DFT results

[r2SCAN] Rb2Zn3SiP4 (C222): average volume per atom = 23 Å^3/atom